PuMn2Na3S6 (space group C2/m, no. 12) | r2SCAN | normalized first moment of the occupied S 3p projected density of states about E_F: -2.83 eV
Sr2SeS (space group R-3m, no. 166) | r2SCAN+rVV10 shifted to the HSE06 gap | ordinary-ray index of refraction at a wavelength of 589 nm: 2.21 | c-axis refractive index at 589 nm: 2.22